Computed values

compound  symmetry  case  functional  remark  result
4H-carborundum  -  P-Cl pair (P_Si–Cl_C), 4H polytype, charge +1, spin 1/2, on the hexagonal site of C and the hexagonal site of Si, about Cs symmetry, nucleus: Si with 3 C at 1.83 Å and 1 Cl at 2.46 Å, with the most spin  DD-PBE0 on HSE06 geometries  -  Voronoi spin population of the atom 0.287 electrons
fluorinated bixbyite Y2O3(111), with 3.1 F per nm²  -  reaction Y* + F* + SiH4(g) → YH* + SiH3F(g) at a top Y atom (originally bonded to 3 O and 3 F), 1.94 nm² cell  RPBE//r2SCAN+rVV10  not checked against measurements  reaction energy of the ligand's uptake 1.21 eV
a-In-Sn-O (In:Sn = 9:1) containing an H_i defect  -  Fermi level at the conduction band minimum, against ½H2  DD-PBE0  a learned potential made the glass; the activation energy is too high, to judge by measurements on In-Ga-Zn oxides  σ(E_f,min + E_m,LR) over samples, q = +1 0.12 eV
elementary step (CH₃)₂NNH₂* → N(CH₃)₂* + NH₂* over Ru(0001) in the presence of 9.8 preadsorbed NH species per nm²  -  1.02 nm² cell  RPBE//rev-vdW-DF2  the layer rearranges into a higher form than its reference, and a lower one may exist; any barrier to entering the layer is left out  E_TS relative to the gas-phase reactant 1.78 eV
wurtzite AlN co-doped with Ca (8.33% of cation sites) and Zr (8.33% of cation sites)  -  (0001) film at -3% biaxial strain, one quasi-random Al40Ca4Zr4N48 cell, lowest unconstrained path found for polarization reversal in 48 formula units  DFT (r2SCAN)  not checked against measurements  ΔE_sw (switching barrier) 75.7 meV per formula unit
IrSi (iridium monosilicide)  No. 62  vanadium diffusing by the vacancy mechanism, on Ir's site, paired with a vacancy of Ir, axes b < a < c  DFT (r2SCAN)  not checked against measurements; an upper bound; activation energies built on it missed their lab check  migration barrier within the (011) plane 3.20 eV; upper-bound activation energy for migration in three dimensions 3.24 eV; highest saddle-point energy for solute jumps, relative to the most stable solute–vacancy pair 3.03 eV
wurtzite GaN  P63mc  Be on Ga's site next to interstitial F, in its lowest form at each charge  DFT (r2SCAN)  not checked against measurements  lowest principal value of the force dipole tensor at defect charge q = 0 (positive when it dilates the crystal) -2.2 eV; P_2 (q = 0), elastic dipole tensor eigenvalue with P_1 ≤ P_2 ≤ P_3 (positive for expansion) -0.1 eV; largest principal value of the elastic dipole tensor in charge state 0 (positive for lattice expansion) 13.8 eV
vacancy-compensated Y-doped Pca2₁ HfO₂, Y on 12.5% of cation sites and vacancies on 3.12% of O sites  -  (111) film at -2% biaxial strain, one quasi-random Hf28Y4O62 cell, single domain, axis 1 the long one and 3 along the polarization as counted from fluorite  DFT-PBEsol  not checked against measurements  clamped-film piezoelectric coefficient d33,f along the film normal -2.13 pm/V
aqueous [WO(C6H6O7)(OH)(H2O)]  -  distorted octahedral, doublet, ligand bound by 1 alcohol OH and 2 carboxyl O, protonated at carboxyl O and coordinated alcohol O; ligand, in any protonation state: citrate  ωB97M-V/SMD//B3LYP-D4 with no outer waters  -  HOMO eigenvalue -8.334 eV; orbital energy of the possibly diffuse LUMO 0.009 eV; solvation energy from a continuum solvent model -200.1 kJ/mol; magnitude of the dipole moment 16.90 D
interstitial Ag atom in OSG (SiCOH) with two methyl groups per three Si atoms  -  mean over cells' lowest sites  DD-PBE0 on r2SCAN geometries  not checked against measurements; the glass is a bond-switching model  E(+1/0) - E_VBM 6.23 eV; E(0/−1) - E_VBM 7.29 eV
gas-phase ion-pair formation e⁻ + PdMe2(PMe3) → PdMe2⁻ + PMe3⁺ + e⁻  -  -  B2GP-PLYP-D3(BJ)//ωB97X-D3(BJ)  not checked against measurements  E_th (thermochemical, 0 K) 8.57 eV
WCl₅/Si₀.₅Ge₀.₅(100) adsorption system, clean p(2×2) substrate with buckled dimers  -  coverage 0.82 per nm², intact  RPBE-D3//r2SCAN+rVV10  the same calculation in r2SCAN+rVV10 missed its lab check; distant slab atoms move, so it may depend on the cell's size; one random arrangement of the alloy; at best metastable, as a reacted form is lower in r2SCAN+rVV10  E_slab+ads − E_slab − E_ads,free -1.71 eV